Computed values

Ga2TeSe, two-dimensional crystal, bilayer, parallel stacking, Te above a hollow site by rev-vdW-DF2 (remark: doubtful) → electron affinity 4.8 eV
WTe2 (tungsten(IV) telluride), two-dimensional crystal, parallel bilayer, Te-on-Te stacking by rev-vdW-DF2 → electron affinity 3.8 eV
indium gallium sulfide InGaS2, two-dimensional crystal, bilayer, parallel stacking, S above a hollow site by DFT (LDA) (remark: doubtful) → electron affinity 4.6 eV
WSe2 (tungsten(IV) selenide), two-dimensional crystal, double layer, interlayer rotation 180°, Se–Se eclipsed across the interface by PBE+D3(BJ) → electron affinity 3.6 eV
LaLuGeI2, sheet, two layers, parallel, I over Lu by hybrid DFT (HSE06) (remark: doubtful: the run may have ended in a false, metastable or unconverged electronic or spin state) → electron affinity 4.2 eV
PtSeTe, two-dimensional crystal by DFT (LDA) (remark: doubtful) → electron affinity 4.9 eV
PtSSe, sheet by r2SCAN+rVV10 (remark: doubtful) → electron affinity 4.9 eV
GeBiSbSe4, two-dimensional crystal by DFT (LDA) (remark: doubtful) → electron affinity 5.1 eV
PtSe2 (platinum(IV) selenide), two-dimensional crystal, bilayer, 0° twist, Se atop Pt by hybrid DFT (HSE06) → electron affinity 4.4 eV
SnS2, sheet, two layers, parallel, S over a deeper S by PBEsol+D3 → electron affinity 5.3 eV
GaSe (gallium monoselenide), two-dimensional crystal, double layer, interlayer rotation 180°, Se–Se eclipsed across the interface by PBEsol+D3(BJ) → electron affinity 3.7 eV
CdF2 (cadmium difluoride), two-dimensional crystal, bilayer, one layer rotated by 180°, F directly above Cd by DFT (LDA) (remark: doubtful) → electron affinity 5.8 eV
indium gallium selenide InGaSe2, two-dimensional crystal, double layer, 180° relative rotation, Se facing a hollow of the other layer by PBE+D3(BJ)+SOC (remark: doubtful) → electron affinity 4.4 eV
Y2Te2Se, sheet by PBE+D3(BJ) → electron affinity 4.9 eV
ScSbSe2Te, two-dimensional crystal by PBE+D3(BJ) (remark: doubtful) → electron affinity 4.0 eV
NiClBr, two-dimensional crystal by DFT (LDA) (remark: doubtful) → electron affinity 5.3 eV
BiSbTe3, two-dimensional crystal, double layer, interlayer rotation 180°, Te–Te eclipsed across the interface by DFT (r2SCAN) (remark: doubtful) → electron affinity 4.2 eV
SnZnTe2, sheet, two layers, parallel, Te over Zn by PBEsol+D3(BJ) (remark: doubtful) → electron affinity 5.4 eV
MnS2 (manganese disulphide), two-dimensional crystal, parallel bilayer, S-on-S stacking by DFT (r2SCAN) → electron affinity 5.5 eV
Ga2SeS, sheet, two layers, parallel, S over Se by HSE06@PBE (remark: doubtful) → electron affinity 3.3 eV
InS (indium(II) sulfide), two-dimensional crystal by BLYP → electron affinity 4.3 eV
VS2 (vanadium(IV) sulfide), two-dimensional crystal by PBE+D3(BJ) → electron affinity 5.9 eV
ScBiSe2Te, two-dimensional crystal, bilayer, one layer rotated by 180°, Te directly above Sc by DFT (r2SCAN) (remark: doubtful) → electron affinity 6.3 eV
GeSe (germanium(II) selenide), two-dimensional crystal by rev-vdW-DF2 (remark: doubtful) → electron affinity 4.0 eV
NiBr2 (nickelous bromide), two-dimensional crystal, bilayer, 0° twist, Br atop Ni by DFT (PBE) → electron affinity 5.2 eV
SbNbC2, two-dimensional crystal, double layer, interlayer rotation 180°, Sb–Sb eclipsed across the interface by PBE+D3(BJ) (remark: doubtful) → electron affinity 5.5 eV
ZrS2 (zirconium disulphide), two-dimensional crystal, bilayer, one layer rotated by 180°, S directly above Zr by hybrid DFT (HSE06) (remark: doubtful) → electron affinity 5.2 eV
In2SeS, sheet, two layers, parallel, Se over S by DFT (LDA) (remark: doubtful) → electron affinity 5.2 eV
BiSbSe3, two-dimensional crystal, bilayer, 0° twist, Se over deeper-lying Se by PBEsol+D3 (remark: doubtful) → electron affinity 5.1 eV
Sb2SSeTe, two-dimensional crystal, bilayer, 0° twist, Te atop Se by PBE+D3(BJ) (remark: doubtful) → electron affinity 5.5 eV
WSSe, two-dimensional crystal, bilayer, 0° twist, Se atop S by PBE+D3(BJ) (remark: doubtful) → electron affinity 4.7 eV
LuTlPI, two-dimensional crystal by vdW-DF-cx (remark: doubtful) → electron affinity 3.2 eV